## clean GaAs(110), surface As atom (bonded to 3 Ga, and to F of the adsorbate; 0.4 Å below the adsorbate-free surface's top heavy atom) beside reacted F2 (split into F (on As) and F (on Ga)), coverage 0.74 per nm²
r2SCAN+rVV10 results
remark: other products may be lower
distance from As to its nearest bonded Ga neighbour: 2.45 angstrom
As-Ga bond length (max): 2.56 angstrom
d(As–F_ads): 1.77 angstrom

## Si, S_Si, charge +2, Td symmetry
PBEsol at r2SCAN's lattice results
average S–Si bond length (4 bonds of the defect S, 64-site supercell, single k-point): 2.424 angstrom

## monoclinic HfO₂ (space group P2₁/c), Si_Hf-La_Hf complex, charge 0, spin 1/2, about C1 symmetry
DD-PBE0 on HSE06 geometries results
remark: a lower, rearranged state exists
spin population summed over all Hf atoms: -0.02 electrons
spin population summed over all La atoms: 0.01 electrons
spin population summed over all O atoms: 1.02 electrons
spin population summed over all Si atoms: 0.00 electrons

## Mg diffusion in bulk hcp Ru
RPBE results
remark: the same calculation in r2SCAN missed its lab check
migration energy of the Mg–vacancy pair on Ru sites: 2.16 eV

## a C dangling bond (backed by three Si) near the interface of Al2O3 on 4H-SiC(0001), 0.9 Å into the 4H-SiC from interface 2, the C face, (000-1), of 4H-SiC against Al2O3, total charge 0, reaction: C-H → bare C + H in a nearby bond
HISS results
remark: one path at one site in one model; may include a change elsewhere in the stack; the same calculation in HSE06 missed its lab check
forward barrier height: 3.39 eV
reverse energy barrier: 0.92 eV
reaction energy: 2.47 eV

## reaction Al(N(CH3)2)(dmap)* → Al(dmap)* + N(CH3)2* on Al-terminated Ni2Al3(10-11), dmap: 1-dimethylamino-2-propoxide
RPBE//rev-vdW-DF2 results
remark: this method puts whole depositions too far uphill
energy change of the surface reaction, each species adsorbed on its own: -0.22 eV

## hydroxylated (101) face of α-cristobalite SiO₂ with 4.9 OH nm⁻² present as single silanols, band of the In-O stretch of O bonded to Hf and In (one mode per cell) at the reacting site after the step Hf-O-H* + InMe3 → Hf-O-InMe2* + CH4 (earlier: HfCl4 binds at O-H and loses Cl as HCl, then H2O replaces the grafted group's Cl with OH, releasing HCl (three times)), 1.6 nm² cell
r2SCAN+rVV10 results
remark: such values missed their lab check in r2SCAN+rVV10; the product may have lower forms; less sure, as it couples to atoms that were held
harmonic vibrational wavenumber ν̃: 454 cm-1

## h-BN, N_B, at the measured lattice, charge -1, spin 1/2, about Cs symmetry, nucleus: N with 2 N at 1.42 Å, part of the defect and with the most spin
HSE06 results
remark: a lower, rearranged state exists
nitrogen-14 hyperfine interaction tensor eigenvalue closest to zero: 15.0 MHz
¹⁴N HFC principal value A_ii (second largest in magnitude): 16.3 MHz
A(¹⁴N) principal value (largest in magnitude): 129 MHz
part of the ¹⁴N hyperfine constant a_iso due to core-electron spin polarization: -37.6 MHz

## homogeneous gas reaction WO₂Cl₂ + HBr → WO(OH)BrCl₂ (addition route)
CCSD(T)//ωB97X-D3(BJ) results
remark: not checked against measurements
ΔH_r(T = 298 K): -23.9 kJ mol⁻¹

## the transition state for diffusion of P into the Mo/Si-terminated tetragonal MoSi2(110) surface, 1.9 P atoms/nm², between its most stable site on the surface and that 2.15 to 4.3 Å deep
rev-vdW-DF2 results
remark: the saddle leads to a state with a displaced host atom
vertical offset of P above the highest atoms of the clean substrate: -3.24 angstrom
minimum P–Si interatomic distance: 2.15 angstrom
minimum P–Mo interatomic distance: 2.21 angstrom
P Bader charge: -1.25 e

## free-standing wurtzite (P6_3mc) AlN(0001) slab with 7 cation layers, 2×2 cell, with 3 × (OH⁻ added on the positive face and H⁺ added on the negative face), doped with 1 Ga for Al per 33 Å² cell, dopants in the outermost cation layer at the polarization's negative face
r2SCAN+rVV10 results
remark: not checked against measurements
layer-resolved mean bond-vector change on doping, cation layer 7 from the positive polar surface: 0.12 angstrom

## fluorine substituting for oxygen in amorphous indium gallium zinc oxide (In:Ga:Zn = 1:3:2), at an O site originally bonded to Ga at 1.84 Å, Zn at 1.98 Å, Ga at 2.01 Å, Zn at 2.16 Å
HSE06 results
remark: a learned potential made the glass; not checked against measurements; one site in one model
Fermi level, counted upwards from the conduction band minimum, at which the ion takes two electrons and parts into a neutral O vacancy and a distant ion (charge +1): 0.07 eV

## Ge, Fᵢ-V_Ge complex, at the measured lattice, charge 0, spin 1/2, about Cs symmetry, nucleus: F with 1 Ge at 1.81 Å, part of the defect, 2.8 Å from the atom with the most spin
HSE06 results
remark: sensitive to the k-mesh; in a test radical the isotropic part was over 25% off the all-electron value
a_iso(¹⁹F): 136 MHz
¹⁹F dipolar hyperfine coupling T (A∥ = A_iso + 2T): 32.5 MHz

## SiHCl3 adsorbed on a free monolayer of WSe2, coverage 0.66 per nm², intact
ωB97M-V//r2SCAN+rVV10 results
remark: not checked against measurements
ΔE_ads (negative means binding): -0.46 eV

## a-SiC:H with 42 at.% H (modeled as Si₄₀C₄₄H₆₀), one CO molecule, at one cell's bottleneck, in a ring of 9 Si and 9 C atoms, centred 1.61 Å from the nearest atom of the undisturbed glass, closest contact C to H 1.85 Å
r2SCAN+rVV10 results
remark: not checked against measurements; the glass is a bond-switching model; for the intact gas, which may also react with the glass
bottleneck energy of the easiest permeation path through the glass, relative to the permeant in vacuum: 1.73 eV
activation energy for diffusion, from the most stable site to the top of the easiest path through the glass: 2.09 eV
change in the permeation barrier due to zero-point motion: 0.05 eV

## Ga on As's site near the interface of Al2O3 on cation-terminated In0.5Ga0.5As(001), 7.9 Å into the In0.5Ga0.5As from interface 2, the lower cation-terminated (001) face of In0.5Ga0.5As against Al2O3, at a site bonded to 2 Ga + 2 In
HSE06 results
remark: one site in one model; shallow levels aren't counted
thermodynamically stable charge state for E_F at the In₀.₅Ga₀.₅As valence band maximum: 0.00 e
stable charge state at the CBM of In₀.₅Ga₀.₅As: -1 e

## the reaction Al(N(CH3)2)3* + ZrI4* → Al(N(CH3)2)3I* + ZrI3* on Al-terminated D023-ZrAl3(110)
r2SCAN+rVV10//rev-vdW-DF2 results
remark: this method puts whole depositions too far uphill
energy change of the surface reaction, each species adsorbed on its own: 0.80 eV

## 2H-WS₂, V_S-N_S complex, 2H polytype, at the measured lattice, charge -1, C1 symmetry, local vibrational mode: the highest of 4, mainly a stretch of W-N
r²SCAN results
isotopic shift in harmonic frequency on replacing the defect's ¹⁴N with ¹⁵N: -19.4 cm-1

## Ca-doped polar orthorhombic ZrO₂ (Pca2₁) with Ca on 6.25% of cation sites and charge-compensating vacancies on 3.12% of O sites, (111) film at 0% biaxial strain, one quasi-random Zr30Ca2O62 cell, single domain, axis 1 the long one and 3 along the polarization as counted from fluorite
r2SCAN+rVV10 results
remark: not checked against measurements; the polar phase is strongly distorted
elastic tensor component C44: 69 GPa
elastic tensor component C55: 59 GPa
elastic tensor component C66: 82 GPa

## palladium incorporated substitutionally at one lattice site 2.0 Å into ferromagnetic nickel from its (111) surface
BEEF-vdW on rescaled rev-vdW-DF2 geometries results
remark: the same calculation in rev-vdW-DF2 missed its lab check on pure metals
incorporation energy of Pd in place of Ni with respect to crystalline Pd and ferromagnetic crystalline Ni: 0.34 eV
energy of segregation from the corresponding site 4.0 Å deep to this site (negative if favorable): 0.06 eV

## amorphous In-Ga oxide (In:Ga = 1:1), O atom (bonded to 2 In and 1 Ga; 3.88 Å from the defect) at an O vacancy holding two H (charge +2; as one H on metal and a hydroxyl; the missing O was bonded to 2 In and 2 Ga; nearest metals Ga at 2.0 Å, In at 2.3 Å, Ga at 2.3 Å, In at 3.0 Å and In at 3.3 Å)
r²SCAN results
remark: such values missed their lab check; a learned potential made the glass
¹⁷O quadrupole coupling C_Q (eQV_zz/h): 4.66 MHz
electric field gradient asymmetry parameter: 0.56

## reaction Ir(EtCp)(CO)2* + O* → Ir(EtCp)(CO)* + CO2* on Ir(111) precovered with 7.4 O per nm², 1.61 nm² cell
RPBE//rev-vdW-DF2 results
reaction barrier referenced to the separately adsorbed reactants: 1.91 eV

## elementary step cyclo[CH₂CH₂CH₂CHCH]* → cyclo[CH₂CH₂CHCHCH]* + H* on C54-type TiSi₂(131) with mixed Si/Ti termination (lattice setting a < b < c)
rev-vdW-DF2 results
remark: this method missed its lab check
forward barrier E_a,fwd, referenced to the adsorbed reactant: 0.56 eV
E_TS relative to the gas-phase reactant: -0.71 eV

## amorphous HfSiO4, reaction Si-O + NH3 → Si-NH2 + H-O of one molecule with one Si-O bond, at one 1.59 Å bond picked for a low product, with the attacked Si bonded to 4 O, and the leaving O to 1 Si and 1 Hf at an angle of 103° to the bond, in the product
r2SCAN+rVV10 results
remark: a learned potential made the glass; other bonds change too
d(Si–O) between the attacked and leaving atoms: 2.76 angstrom
Si(attacked)–N(molecule) distance: 1.73 angstrom
distance between the attacking molecule's nitrogen and the transferring hydrogen: 3.49 angstrom
separation between the departing oxygen and the hydrogen being transferred: 0.97 angstrom